Calculated properties

At the GGA-PBEsol level, HfZr<sub>2</sub>Nb<sub>2</sub>N<sub>5</sub> (Immm) shows a maximum first-shell Nb–neighbour separation r<sub>max</sub> of 2.241 Å.

At the GGA-PBEsol level, TaNbCN (Pm) (+1% (001) biaxial strain) shows a maximum first-shell Nb–neighbour separation r<sub>max</sub> of 2.275 Å and a relative change in the (001) interplanar spacing of -0.558 %.

According to GGA-PBEsol, Ti<sub>2</sub>Nb<sub>2</sub>CN<sub>3</sub> (Pmmm) has a maximum first-shell Nb–neighbour separation r<sub>max</sub> of 2.195 Å.

According to r²SCAN, NbVO<sub>4</sub> (Cmmm) (uniaxial strain ε = +1.5% along [001]) has a maximum first-shell Nb–neighbour separation r<sub>max</sub> of 2.009 Å and an average transverse strain of 0.192 %.

At the GGA-PBE level, TaNbP<sub>2</sub> (C2) (+0.5% (010) biaxial strain) shows a maximum first-shell Nb–neighbour separation r<sub>max</sub> of 2.556 Å and a relative change in the (010) interplanar spacing of -0.449 %.

At the GGA-PBEsol level, Pb<sub>2</sub>SbNbO<sub>6</sub> (Amm2) (+2.4% (001) biaxial strain) shows a maximum first-shell Nb–neighbour separation r<sub>max</sub> of 1.952 Å and a relative change in the (001) interplanar spacing of -4.120 %.

At the GGA-PBEsol level, TiNbSi<sub>4</sub> (F222) (uniaxial strain ε = -0.75% along [001]) shows a maximum first-shell Nb–neighbour separation r<sub>max</sub> of 2.792 Å and an average transverse strain of 0.131 %.

According to GGA-PBEsol, R-Nb<sub>2</sub>O<sub>5</sub> (C2/m) (uniaxial strain ε = +1% along [010]) has a maximum first-shell Nb–neighbour separation r<sub>max</sub> of 2.175 Å and an average transverse strain of -0.297 %.

At the r²SCAN level, Pb<sub>2</sub>BiNbO<sub>6</sub> (Amm2) shows a maximum first-shell Nb–neighbour separation r<sub>max</sub> of 1.920 Å.

According to PBE+D3(BJ), NbWMo2S8 (Pmm2) (-2% uniaxial strain along [100]) has a maximum first-shell Nb–neighbour separation r<sub>max</sub> of 2.455 Å and an average transverse strain of 0.327 %.

At the GGA-PBE level, NbO<sub>2</sub> (C2/m) (+1.5% (001) biaxial strain) shows a maximum first-shell Nb–neighbour separation r<sub>max</sub> of 2.582 Å and a relative change in the (001) interplanar spacing of -1.064 %.

At the PBE+D3(BJ) level, TaNbW<sub>2</sub>S<sub>8</sub> (Pmm2) (+1.5% (010) biaxial strain) shows a maximum first-shell Nb–neighbour separation r<sub>max</sub> of 2.480 Å and a relative change in the (010) interplanar spacing of -0.296 %.

At the r²SCAN level, NbRh (Pmma) (uniaxial strain ε = -1% along [010]) shows a maximum first-shell Nb–neighbour separation r<sub>max</sub> of 3.008 Å and an average transverse strain of 0.269 %.

According to GGA-PBE, AlNbO4 (Cmmm) has a maximum first-shell Nb–neighbour separation r<sub>max</sub> of 1.995 Å.

According to GGA-PBEsol, NbSn<sub>2</sub> (Fddd) (uniaxial strain ε = -1.2% along [001]) has a maximum first-shell Nb–neighbour separation r<sub>max</sub> of 2.940 Å and an average transverse strain of 0.310 %.

At the GGA-PBEsol level, NbP (Pnma) shows a maximum first-shell Nb–neighbour separation r<sub>max</sub> of 2.663 Å.

According to GGA-PBEsol, YNbO<sub>4</sub> (P2<sub>1</sub>) (uniaxial strain ε = +0.75% along [001]) has a maximum first-shell Nb–neighbour separation r<sub>max</sub> of 2.181 Å and an average transverse strain of -0.147 %.

At the GGA-PBE level, Ti4NbN5 (C2/m) (-2% uniaxial strain along [100]) shows a maximum first-shell Nb–neighbour separation r<sub>max</sub> of 2.182 Å and an average transverse strain of 0.571 %.

According to GGA-PBEsol, NbVO5 (Cm) (-2.4% biaxial strain in the (001) plane) has a maximum first-shell Nb–neighbour separation r<sub>max</sub> of 2.331 Å and a relative change in the (001) interplanar spacing of 2.886 %.

At the r²SCAN level, Hf<sub>2</sub>NbTi<sub>5</sub>Si<sub>8</sub> (Pmm2) (+1.2% (010) biaxial strain) shows a maximum first-shell Nb–neighbour separation r<sub>max</sub> of 2.923 Å and a relative change in the (010) interplanar spacing of -1.216 %.

At the r²SCAN level, TaNb2Ru9 (Cmmm) (-0.8% biaxial strain in the (100) plane) shows a maximum first-shell Nb–neighbour separation r<sub>max</sub> of 2.756 Å and a relative change in the (100) interplanar spacing of 0.589 %.

According to PBE+D3(BJ), NbW<sub>3</sub>Se<sub>8</sub> (Pmm2) (uniaxial strain ε = +1.2% along [100]) has a maximum first-shell Nb–neighbour separation r<sub>max</sub> of 2.581 Å and an average transverse strain of -0.207 %.

According to GGA-PBEsol, Nb<sub>2</sub>W<sub>5</sub> (C2/m) (uniaxial strain ε = -1% along [100]) has a maximum first-shell Nb–neighbour separation r<sub>max</sub> of 2.772 Å and an average transverse strain of 0.323 %.

At the r²SCAN level, LaLuTaNbO<sub>8</sub> (P2) (-1% (010) biaxial strain) shows a maximum first-shell Nb–neighbour separation r<sub>max</sub> of 1.958 Å and a relative change in the (010) interplanar spacing of 1.042 %.

According to GGA-PBEsol, TaNb3N4 (Pmm2) (-1.5% biaxial strain in the (001) plane) has a maximum first-shell Nb–neighbour separation r<sub>max</sub> of 2.194 Å and a relative change in the (001) interplanar spacing of 0.970 %.

According to GGA-PBE, Nb<sub>8</sub>C<sub>3</sub>N<sub>5</sub> (Pmmm) (+1% (001) biaxial strain) has a maximum first-shell Nb–neighbour separation r<sub>max</sub> of 2.279 Å and a relative change in the (001) interplanar spacing of -1.024 %.

According to r²SCAN, Nb<sub>4</sub>AsP<sub>3</sub> (Pmm2) has a maximum first-shell Nb–neighbour separation r<sub>max</sub> of 2.617 Å.

According to GGA-PBE, Nb<sub>2</sub>P<sub>5</sub> (Pnma) (-0.5% (001) biaxial strain) has a maximum first-shell Nb–neighbour separation r<sub>max</sub> of 2.991 Å and a relative change in the (001) interplanar spacing of 0.248 %.

At the GGA-PBEsol level, TaNb<sub>5</sub>As<sub>2</sub>P<sub>4</sub> (Imm2) (+1% (001) biaxial strain) shows a maximum first-shell Nb–neighbour separation r<sub>max</sub> of 2.604 Å and a relative change in the (001) interplanar spacing of -0.941 %.

According to GGA-PBEsol, NbWMo (Fmm2) (+3.6% (001) biaxial strain) has a maximum first-shell Nb–neighbour separation r<sub>max</sub> of 2.858 Å and a relative change in the (001) interplanar spacing of -3.269 %.

According to GGA-PBEsol, Nb<sub>2</sub>AsP (Imm2) (uniaxial strain ε = +1.5% along [010]) has a maximum first-shell Nb–neighbour separation r<sub>max</sub> of 2.611 Å and an average transverse strain of -0.529 %.

According to GGA-PBEsol, TaNbO<sub>5</sub> (Pm) (+0.8% (001) biaxial strain) has a maximum first-shell Nb–neighbour separation r<sub>max</sub> of 2.228 Å and a relative change in the (001) interplanar spacing of -0.525 %.